How well do first-principles methods describe Lu2MnSe4 spinel?

### Lattice constant a
| source | value | notes |
|---|---|---|
| PBEsol | 11.26 Å | calculated |
| experiment | 11.4 Å | spinel |